Relaxed structures from a DFT study of these cases:
- W on Ga's site with added H near the interface of amorphous SiO2 on β-Ga2O3(-201)
- W on Ga's site near the interface of amorphous SiO2 on β-Ga2O3(-201)

They can include metastable forms and reference structures, such as a clean host or a free molecule. Learned potentials proposed many of the starting structures, and made any amorphous part.

A periodic cell (Ga59HO156Si33W, charge +2, net moment 2 μB), relaxed in r2SCAN:
250
Lattice="10.5862 0 0 0.3246 10.5813 0 0 0 27.0751" pbc="T T T"
Ga 4.103 6.825 0.297
Ga 8.001 0.597 0.363
Ga 10.274 2.893 0.627
Ga 1.767 4.765 0.684
O 9.786 1.113 0.844
O 3.517 5.167 0.875
O 5.825 7.169 0.902
O 8.06 9.398 0.894
O 8.979 6.538 1.055
O 2.072 0.342 1.222
O 1.425 3.041 1.15
Ga 6.384 8.837 1.282
O 10.77 8.889 1.263
O 6.961 1.636 1.426
O 3.042 7.997 1.384
O 4.126 2.387 1.484
O 6.308 4.479 1.472
O 5.148 10.111 1.514
O 9.091 3.851 1.595
O 0.846 5.967 1.708
Ga 4.569 4.092 2.22
Ga 0.156 0.086 2.271
Ga 5.328 1.213 2.326
Ga 7.456 3.236 2.305
Ga 6.597 6.111 2.331
Ga 9.043 8.457 2.26
Ga 2.482 2.098 2.408
Ga 1.481 7.551 2.416
Ga 3.527 9.613 2.389
Ga 9.707 5.455 2.531
O 7.206 7.998 2.972
O 0.798 1.515 3.338
O 1.71 9.316 3.326
O 9.533 10.051 3.272
O 2.998 3.669 3.433
O 5.098 5.679 3.407
O 10.048 7.287 3.419
O 3.495 0.742 3.452
O 5.797 2.874 3.464
O 7.971 5.318 3.462
O 6.36 0.117 3.658
O 8.527 2.294 3.696
O 4.523 8.558 3.686
O 10.71 4.394 3.778
O 2.306 6.55 3.81
Ga 8.04 0.605 4.161
Ga 10.238 2.681 4.201
Ga 1.85 4.82 4.224
Ga 4.041 6.881 4.232
Ga 6.196 9.047 4.227
Ga 1.538 9.425 5.201
Ga 3.408 0.943 5.28
Ga 5.612 3.063 5.26
Ga 7.803 5.197 5.29
Ga 9.953 7.309 5.271
O 5.08 1.406 5.899
O 7.275 3.557 5.929
O 9.466 5.662 5.947
O 1.029 7.784 5.885
O 3.201 9.855 5.858
O 0.061 0.028 6.035
O 8.753 8.492 6.021
O 7.892 0.706 6.062
O 2.255 2.135 6.087
O 10.097 2.809 6.093
O 4.462 4.231 6.106
O 1.698 4.918 6.111
O 6.618 6.381 6.06
O 3.867 7.024 6.094
O 6.027 9.148 6.07
Ga 4.241 8.798 7.046
Ga 9.407 10.036 7.037
Ga 6.105 0.349 7.092
Ga 0.702 1.55 7.088
Ga 8.318 2.439 7.085
Ga 2.904 3.647 7.097
Ga 10.525 4.533 7.104
Ga 5.073 5.769 7.068
Ga 2.1 6.667 7.052
Ga 7.23 7.907 7.075
O 9.507 1.215 8.116
O 3.31 5.422 8.114
O 5.46 7.536 8.062
O 2.724 8.185 8.131
O 7.623 9.664 8.069
O 4.883 10.31 8.146
O 6.774 1.859 8.197
O 1.117 3.314 8.164
O 8.963 3.939 8.206
O 0.577 6.059 8.172
O 1.709 0.492 8.346
O 10.413 8.946 8.285
O 3.906 2.605 8.396
O 6.035 4.771 8.45
O 8.23 6.823 8.381
Ga 9.958 7.259 8.806
Ga 1.53 9.386 8.835
Ga 7.768 5.119 8.909
Ga 3.395 0.923 8.97
Ga 5.587 3.049 8.963
Ga 5.199 7.853 9.817
Ga 3.037 5.554 9.903
Ga 7.432 9.914 9.89
Ga 9.329 1.387 9.967
Ga 0.967 3.424 10.021
O 6.921 8.187 10.42
O 9.146 10.275 10.407
O 0.404 1.803 10.62
O 2.625 3.932 10.629
O 4.678 6.179 10.654
O 1.999 6.821 10.739
O 9.815 7.336 10.714
O 4.139 8.985 10.698
O 1.318 9.472 10.691
O 5.964 0.369 10.822
O 3.162 1.172 10.802
O 5.509 3.22 10.847
O 7.609 5.104 10.836
O 10.365 4.583 10.959
O 8.204 2.352 11.147
H 4.326 6.569 11.534
W 7.975 7.03 11.606
Ga 10.245 9.276 11.596
Ga 0.538 6.175 11.704
Ga 2.633 8.437 11.748
Ga 1.5 0.76 11.912
Ga 8.826 3.963 11.941
Ga 5.837 4.75 11.925
Ga 6.493 1.793 11.956
Ga 3.607 2.811 11.98
Ga 4.653 10.492 11.973
O 8.677 8.728 12.465
O 6.355 6.455 12.596
O 10.418 0.185 12.692
O 2.934 10.028 12.722
O 4.823 1.592 12.804
O 0.727 7.88 12.83
O 1.986 2.335 12.936
O 4.222 4.435 12.874
O 3.735 7.206 12.854
O 1.456 5.174 13.02
O 8.97 5.929 12.994
O 6.99 3.716 13.214
O 5.699 9.366 13.168
O 7.512 0.743 13.387
O 9.722 3.028 13.38
Ga 9.248 1.262 13.515
Ga 7.459 9.531 13.557
Ga 0.885 3.55 13.735
Ga 3.116 5.688 13.676
Ga 5.397 7.657 13.749
Si 8.449 6.585 14.479
O 7.378 7.834 14.509
Si 0.597 7.911 14.465
Si 6.993 3.898 14.874
O 1.701 6.87 15.039
O 0.899 9.409 14.953
O 9.801 7.28 15.053
O 7.817 5.276 15.21
O 0.738 4.219 15.436
O 4.747 7.26 15.374
O 9.344 0.556 15.492
O 7.668 2.564 15.518
O 5.513 4.02 15.532
O 3.147 5.165 15.664
Si 1.505 5.513 15.967
Si 0.555 10.485 16.099
O 1.205 1.175 16.289
Si 8.116 1.295 16.404
O 3.257 2.802 16.412
Si 4.187 4.109 16.44
O 6.929 0.293 16.83
Si 4.816 8.047 16.757
O 3.88 9.394 16.826
O 6.361 8.476 17.085
Si 2.155 2.039 17.32
O 0.933 5.984 17.363
O 0.442 9.625 17.434
O 8.944 1.718 17.699
O 4.459 4.585 17.959
O 4.227 7.146 17.979
Si 6.766 9.762 17.976
O 3.062 1.091 18.23
O 8.099 4.136 18.157
O 1.309 2.989 18.319
Si 3.811 10.133 18.288
O 9.121 6.43 18.678
Si 4.856 5.928 18.83
O 6.46 6.128 18.776
Si 10.74 6.299 18.761
O 5.379 10.124 18.786
Si 8.462 2.73 18.866
Si 0.962 9.254 18.944
O 8.004 9.497 18.985
Si 7.884 5.46 19.083
O 2.555 9.483 19.107
O 0.719 7.702 19.27
O 7.085 2.174 19.514
Si 0.634 3.473 19.735
O 0.54 5.087 19.734
O 9.73 2.842 19.849
O 10.523 10.136 19.841
O 4.29 5.937 20.337
Si 8.979 9.787 20.27
O 7.879 4.964 20.616
Si 6.903 1.558 21.022
O 1.434 3.071 21.049
O 8.034 0.424 21.101
O 5.427 0.934 21.207
O 9.102 8.541 21.293
O 3.281 10.317 21.711
O 7.305 2.737 22.043
Si 7.281 4.356 22.008
Si 4.378 5.613 21.951
O 5.719 4.736 22.147
Si 4.121 0.829 22.162
O 3.529 2.309 22.266
O 3.016 4.819 22.345
Si 2.326 3.358 22.368
O 0.876 8.807 22.53
Si 9.817 8.657 22.759
Si 2.151 9.798 22.823
O 4.512 6.898 22.929
O 8.255 4.924 23.151
O 1.179 0.6 23.322
O 9.259 10.008 23.479
O 4.622 0.451 23.648
O 9.315 7.346 23.567
O 1.417 3.126 23.716
O 3.067 9.202 24.009
Si 8.261 6.222 24.121
O 6.726 6.646 24.251
Si 0.884 1.747 24.396
Si 5.21 7.169 24.404
Si 4.406 9.896 24.646
O 9.889 1.615 24.73
O 5.499 8.74 24.749
Si 8.977 0.243 24.874
O 8.717 5.794 25.596
O 4.266 6.613 25.579
O 7.657 0.708 25.654
O 1.614 1.463 25.835
O 9.927 9.703 25.894
O 4.061 10.541 26.095
O 0.24 7.228 26.309
O 1.806 9.389 26.328
Si 2.24 0.199 26.655
O 10.714 4.631 26.711
Si 0.374 8.785 26.679
Si 9.787 6.04 26.753

A periodic cell (Ga59HO156Si33W, charge +1, net moment 1 μB), relaxed in r2SCAN:
250
Lattice="10.5862 0 0 0.3246 10.5813 0 0 0 27.0751" pbc="T T T"
Ga 4.107 6.843 0.295
Ga 8.006 0.601 0.367
Ga 10.274 2.897 0.631
Ga 1.769 4.771 0.681
O 9.792 1.114 0.841
O 3.521 5.175 0.847
O 5.832 7.179 0.897
O 8.062 9.402 0.895
O 1.433 3.039 1.125
O 8.977 6.542 1.055
O 2.076 0.335 1.224
Ga 6.387 8.845 1.301
O 10.771 8.888 1.266
O 6.957 1.645 1.415
O 3.046 8.006 1.382
O 4.127 2.388 1.473
O 6.309 4.484 1.458
O 5.149 10.117 1.522
O 9.088 3.861 1.583
O 0.848 5.977 1.699
Ga 4.569 4.098 2.207
Ga 0.163 0.086 2.274
Ga 5.329 1.22 2.33
Ga 7.455 3.243 2.301
Ga 6.598 6.114 2.323
Ga 9.046 8.462 2.266
Ga 2.485 2.102 2.4
Ga 1.489 7.554 2.421
Ga 3.534 9.615 2.405
Ga 9.706 5.464 2.533
O 7.211 8.002 2.972
O 0.802 1.527 3.321
O 1.717 9.32 3.326
O 9.537 10.056 3.267
O 2.995 3.682 3.406
O 5.096 5.684 3.39
O 10.051 7.29 3.419
O 3.5 0.75 3.452
O 5.795 2.88 3.453
O 7.968 5.319 3.454
O 6.369 0.114 3.646
O 8.536 2.289 3.669
O 4.538 8.552 3.681
O 10.718 4.395 3.756
O 2.323 6.55 3.799
Ga 8.044 0.61 4.161
Ga 10.238 2.688 4.193
Ga 1.855 4.826 4.223
Ga 6.204 9.049 4.239
Ga 4.054 6.878 4.251
Ga 1.551 9.427 5.211
Ga 3.419 0.946 5.285
Ga 5.605 3.084 5.253
Ga 7.792 5.216 5.289
Ga 9.956 7.318 5.278
O 5.095 1.419 5.881
O 7.285 3.555 5.886
O 9.463 5.666 5.928
O 1.039 7.784 5.87
O 3.219 9.855 5.851
O 0.06 0.043 6
O 6.61 6.406 6.043
O 8.749 8.502 6.014
O 7.895 0.714 6.051
O 2.264 2.15 6.068
O 10.096 2.818 6.074
O 4.452 4.261 6.071
O 1.692 4.925 6.096
O 3.872 7.035 6.102
O 6.032 9.163 6.072
Ga 9.412 10.044 7.024
Ga 6.111 0.36 7.088
Ga 0.705 1.565 7.06
Ga 8.312 2.46 7.074
Ga 2.906 3.676 7.091
Ga 10.522 4.546 7.1
Ga 5.072 5.781 7.088
Ga 2.103 6.67 7.07
Ga 7.221 7.92 7.091
Ga 4.251 8.804 7.08
O 9.508 1.221 8.082
O 1.117 3.316 8.143
O 3.297 5.419 8.108
O 0.559 6.079 8.137
O 5.472 7.555 8.081
O 2.719 8.196 8.117
O 7.622 9.677 8.072
O 4.878 10.349 8.121
O 6.793 1.859 8.195
O 8.965 3.951 8.187
O 1.701 0.497 8.307
O 6.098 4.719 8.346
O 10.428 8.969 8.261
O 3.923 2.626 8.361
O 8.223 6.854 8.395
Ga 9.963 7.286 8.807
Ga 1.544 9.393 8.845
Ga 3.379 0.958 8.918
Ga 7.782 5.136 8.926
Ga 5.601 3.049 8.967
Ga 9.355 1.343 9.921
Ga 5.2 7.711 9.892
Ga 7.398 9.947 9.893
Ga 0.962 3.433 10.005
Ga 3.145 5.534 9.951
O 9.133 10.258 10.404
O 4.829 6.01 10.476
O 0.405 1.795 10.59
O 2.627 3.903 10.611
O 6.824 8.306 10.571
O 3.125 1.179 10.746
O 9.92 7.37 10.686
O 4.145 8.956 10.671
O 1.358 9.474 10.688
O 5.947 0.447 10.821
O 5.522 3.206 10.837
O 7.598 5.028 10.822
O 2.069 6.788 10.76
O 10.363 4.588 10.903
O 8.308 2.236 11.301
W 8.021 6.989 11.56
Ga 10.277 9.208 11.565
Ga 0.562 6.162 11.678
Ga 5.703 4.877 11.77
Ga 2.693 8.378 11.777
Ga 4.583 10.558 11.824
Ga 1.479 0.721 11.901
Ga 6.398 1.875 12.049
Ga 3.538 2.829 12.004
Ga 8.82 4.042 11.969
H 6.172 8.871 12.009
O 8.749 8.682 12.493
O 10.396 0.165 12.654
O 6.373 6.371 12.67
O 2.966 10.03 12.697
O 4.72 1.564 12.812
O 0.77 7.854 12.821
O 1.935 2.31 12.922
O 4.189 4.423 12.856
O 5.859 9.217 12.901
Ga 9.113 1.369 12.966
O 1.431 5.14 13.017
O 9.025 5.834 12.955
O 3.688 7.282 13.02
O 6.937 3.574 13.199
O 7.465 0.701 13.419
O 9.7 3.057 13.369
Ga 3.088 5.688 13.625
Ga 7.638 9.479 13.664
Ga 0.852 3.524 13.759
Ga 5.413 7.526 13.764
Si 8.415 6.522 14.397
Si 0.575 7.875 14.449
O 7.366 7.824 14.547
Si 6.958 3.812 14.844
O 0.862 9.371 14.941
O 9.766 7.223 14.986
O 7.757 5.226 15.133
O 1.664 6.845 15.064
O 4.808 7.258 15.426
O 5.477 3.937 15.522
O 0.729 4.19 15.459
O 9.224 0.338 15.629
O 7.657 2.527 15.553
O 3.139 5.145 15.661
Si 1.5 5.488 15.974
Si 0.47 10.413 16.111
O 1.107 1.133 16.302
Si 8.089 1.236 16.418
O 3.191 2.77 16.418
Si 4.153 4.06 16.425
Si 4.827 8.034 16.805
O 6.826 0.333 16.893
O 3.882 9.373 16.863
O 6.357 8.475 17.169
Si 2.076 1.997 17.308
O 0.936 5.947 17.385
O 0.508 9.514 17.438
O 8.899 1.681 17.731
O 4.444 4.542 17.946
O 4.212 7.115 18.001
Si 6.727 9.79 18.029
O 2.981 1.054 18.232
O 8.097 4.12 18.17
O 1.255 2.955 18.327
Si 3.783 10.114 18.319
O 9.113 6.421 18.682
Si 4.845 5.879 18.817
O 6.447 6.093 18.769
Si 10.732 6.269 18.771
O 5.339 10.134 18.846
Si 8.431 2.707 18.875
Si 0.98 9.194 18.958
O 7.98 9.53 19.026
Si 7.878 5.446 19.083
O 2.568 9.427 19.165
O 0.723 7.651 19.324
O 7.051 2.186 19.555
Si 0.592 3.44 19.741
O 0.499 5.052 19.751
O 10.539 10.106 19.83
O 9.69 2.814 19.877
O 4.293 5.881 20.332
Si 8.995 9.8 20.275
O 7.868 4.969 20.626
O 8.101 0.458 21.114
Si 6.931 1.554 21.058
O 1.397 3.053 21.06
O 5.484 0.876 21.284
O 9.096 8.555 21.306
O 3.309 10.293 21.724
Si 4.38 5.59 21.945
Si 7.286 4.355 22.017
O 7.319 2.737 22.081
Si 4.13 0.825 22.17
O 3.543 2.31 22.173
O 5.723 4.722 22.174
Si 2.331 3.342 22.345
O 3.014 4.806 22.346
O 0.882 8.796 22.531
Si 9.822 8.662 22.763
Si 2.16 9.784 22.819
O 4.509 6.887 22.911
O 8.267 4.931 23.154
O 1.182 0.59 23.301
O 9.279 10.016 23.489
O 9.318 7.355 23.577
O 4.546 0.522 23.701
O 1.464 3.102 23.72
O 3.06 9.194 24.022
Si 8.264 6.227 24.122
O 6.727 6.643 24.244
Si 0.92 1.727 24.394
Si 5.217 7.186 24.374
Si 4.401 9.896 24.648
O 5.526 8.766 24.653
O 9.927 1.61 24.751
Si 8.996 0.25 24.884
O 8.71 5.798 25.601
O 4.275 6.674 25.571
O 7.675 0.728 25.653
O 1.672 1.432 25.817
O 9.922 9.701 25.906
O 4.082 10.467 26.131
O 0.234 7.227 26.305
O 1.802 9.376 26.33
Si 2.258 0.17 26.664
O 10.713 4.635 26.707
Si 0.369 8.78 26.686
Si 9.784 6.04 26.756

A periodic cell (Ga59HO156Si33W, net moment 2 μB), relaxed in r2SCAN:
250
Lattice="10.5862 0 0 0.3246 10.5813 0 0 0 27.0751" pbc="T T T"
Ga 4.118 6.826 0.306
Ga 8.013 0.569 0.383
Ga 10.279 2.869 0.641
Ga 1.777 4.746 0.684
O 9.801 1.084 0.842
O 3.533 5.148 0.83
O 5.845 7.148 0.908
O 8.072 9.368 0.901
O 1.444 3.01 1.111
O 8.987 6.516 1.059
O 2.081 0.314 1.223
Ga 6.401 8.812 1.329
O 10.78 8.864 1.267
O 6.959 1.616 1.417
O 3.051 7.983 1.383
O 4.136 2.356 1.471
O 6.318 4.449 1.462
O 5.158 10.084 1.517
O 9.09 3.835 1.583
O 0.855 5.955 1.692
Ga 4.578 4.065 2.211
Ga 0.174 0.053 2.281
Ga 5.333 1.186 2.339
Ga 7.462 3.208 2.314
Ga 6.609 6.076 2.333
Ga 9.06 8.427 2.275
Ga 2.493 2.072 2.399
Ga 1.503 7.521 2.435
Ga 3.55 9.581 2.415
Ga 9.715 5.435 2.543
O 7.23 7.963 2.981
O 0.812 1.501 3.311
O 1.734 9.287 3.327
O 9.55 10.021 3.269
O 3.517 0.712 3.446
O 3 3.657 3.389
O 5.106 5.647 3.392
O 10.067 7.255 3.426
O 5.8 2.841 3.456
O 7.976 5.279 3.46
O 6.39 0.062 3.637
O 8.553 2.241 3.658
O 0.152 4.355 3.74
O 4.566 8.504 3.674
O 2.351 6.507 3.789
Ga 8.058 0.567 4.177
Ga 10.249 2.654 4.2
Ga 1.869 4.791 4.237
Ga 4.075 6.839 4.273
Ga 6.224 9.006 4.261
Ga 1.573 9.379 5.221
Ga 3.444 0.889 5.288
Ga 5.618 3.035 5.264
Ga 7.8 5.172 5.304
Ga 9.972 7.277 5.297
O 3.252 9.792 5.835
O 5.125 1.356 5.864
O 7.305 3.498 5.864
O 9.478 5.617 5.913
O 1.067 7.73 5.852
O 2.285 2.104 6.025
O 8.758 8.454 6.024
O 0.4 10.578 5.987
O 7.912 0.654 6.058
O 10.108 2.774 6.069
O 4.466 4.217 6.071
O 1.708 4.887 6.098
O 6.622 6.359 6.063
O 3.898 6.987 6.118
O 6.053 9.106 6.086
Ga 0.734 1.515 7.042
Ga 9.434 9.995 7.04
Ga 6.127 0.311 7.106
Ga 8.323 2.42 7.085
Ga 2.924 3.62 7.089
Ga 10.525 4.51 7.121
Ga 5.082 5.729 7.12
Ga 2.107 6.622 7.096
Ga 7.24 7.866 7.12
Ga 4.267 8.752 7.104
O 9.533 1.177 8.076
O 1.163 3.243 8.084
O 3.302 5.368 8.129
O 0.542 6.061 8.114
O 5.495 7.507 8.12
O 2.726 8.152 8.109
O 7.629 9.614 8.099
O 4.897 10.296 8.112
O 6.803 1.815 8.176
O 8.952 3.927 8.156
O 10.452 8.907 8.244
O 1.742 0.437 8.276
O 3.954 2.551 8.338
O 6.122 4.661 8.339
O 8.217 6.827 8.45
Ga 3.41 0.889 8.947
Ga 9.965 7.249 8.877
Ga 1.557 9.351 8.857
Ga 5.617 2.998 8.985
Ga 7.787 5.103 8.969
Ga 9.407 1.279 9.925
Ga 1.094 3.291 9.945
Ga 5.175 7.625 9.932
Ga 7.434 9.909 9.918
Ga 3.156 5.471 9.996
O 9.173 10.192 10.375
O 0.486 1.681 10.543
O 4.857 5.921 10.487
O 2.731 3.789 10.581
O 10.483 4.477 10.635
O 4.112 8.887 10.643
O 9.878 7.344 10.728
O 6.807 8.259 10.728
O 1.348 9.407 10.681
O 5.978 0.425 10.79
O 3.165 1.097 10.758
O 5.606 3.186 10.833
O 2.04 6.704 10.775
O 7.655 5.061 10.856
O 8.368 2.212 11.247
H 6.374 8.667 11.572
Ga 10.264 9.141 11.601
Ga 0.52 6.034 11.695
Ga 9.023 3.981 11.793
Ga 5.78 4.84 11.847
Ga 2.646 8.327 11.779
Ga 1.5 0.663 11.914
W 8.132 6.886 11.945
Ga 4.62 10.469 11.88
Ga 6.415 1.871 12.038
Ga 3.554 2.777 12.044
O 10.398 0.13 12.633
O 8.682 8.778 12.551
O 9.504 5.59 12.668
O 6.258 6.43 12.724
O 2.959 9.974 12.7
O 4.743 1.531 12.805
O 0.743 7.89 12.822
O 1.95 2.251 12.934
O 4.221 4.372 12.859
O 5.778 9.266 12.883
Ga 9.13 1.333 12.977
O 1.524 5.039 12.988
O 3.627 7.267 13.035
O 6.889 3.635 13.184
O 9.748 2.998 13.316
O 7.441 0.796 13.399
Ga 3.13 5.639 13.609
Ga 7.457 9.588 13.637
Ga 0.868 3.486 13.768
Ga 5.315 7.678 13.784
Si 8.197 6.825 14.363
Si 0.482 7.926 14.439
O 7.172 8.11 14.747
Si 6.947 3.949 14.808
O 1.526 6.849 15.046
O 9.637 7.368 14.965
O 0.839 9.412 14.959
O 7.708 5.386 15.053
O 7.644 2.655 15.543
O 5.467 4.047 15.528
O 0.726 4.152 15.469
O 4.707 7.34 15.457
O 9.224 0.466 15.587
O 3.096 5.2 15.646
Si 1.435 5.5 15.941
Si 0.453 10.496 16.082
O 1.106 1.209 16.271
Si 8.072 1.344 16.378
O 3.2 2.834 16.431
Si 4.137 4.146 16.415
Si 4.768 8.116 16.828
O 6.824 0.413 16.872
O 3.837 9.468 16.885
O 6.288 8.552 17.24
Si 2.047 2.084 17.291
O 0.877 5.941 17.369
O 0.469 9.646 17.445
O 8.875 1.765 17.709
O 4.41 4.631 17.942
O 4.16 7.206 18.043
Si 6.695 9.895 18.023
O 8.03 4.182 18.181
O 2.912 1.145 18.258
O 1.218 3.042 18.311
Si 3.748 10.217 18.332
Si 10.699 6.321 18.745
O 9.077 6.477 18.692
Si 4.803 5.957 18.824
O 6.406 6.171 18.798
O 5.311 10.284 18.84
Si 8.399 2.768 18.863
Si 0.956 9.27 18.94
O 7.943 9.624 19.034
Si 7.835 5.512 19.089
O 2.54 9.507 19.178
O 0.701 7.715 19.259
O 7.037 2.215 19.561
Si 0.561 3.516 19.728
O 0.471 5.129 19.762
O 9.658 2.889 19.865
O 10.518 10.151 19.851
O 4.258 5.918 20.346
Si 8.971 9.849 20.277
O 7.835 5.029 20.634
O 8.095 0.499 21.145
Si 6.924 1.589 21.064
O 1.355 3.117 21.055
O 5.483 0.903 21.309
O 9.071 8.589 21.298
O 3.309 10.306 21.72
Si 7.266 4.393 22.016
Si 4.357 5.616 21.951
O 3.51 2.333 22.128
O 7.304 2.777 22.083
Si 4.113 0.855 22.165
O 5.699 4.748 22.184
Si 2.304 3.369 22.334
O 2.996 4.828 22.367
O 0.876 8.806 22.512
Si 9.815 8.677 22.746
Si 2.151 9.798 22.804
O 4.498 6.91 22.918
O 8.251 4.953 23.157
O 1.163 0.603 23.276
O 9.282 10.024 23.492
O 9.32 7.367 23.563
O 4.496 0.578 23.711
O 1.457 3.104 23.72
O 3.045 9.217 24.016
Si 8.266 6.247 24.124
O 6.732 6.676 24.253
Si 0.92 1.725 24.391
Si 5.22 7.218 24.37
O 5.526 8.805 24.603
Si 4.388 9.921 24.636
O 9.931 1.603 24.768
Si 9.003 0.24 24.896
O 8.721 5.808 25.596
O 4.289 6.717 25.578
O 7.682 0.709 25.668
O 1.685 1.41 25.802
O 9.932 9.679 25.902
O 4.087 10.455 26.135
O 0.246 7.208 26.306
O 1.809 9.359 26.33
Si 2.262 0.154 26.667
O 10.715 4.614 26.705
Si 0.378 8.761 26.689
Si 9.795 6.022 26.76
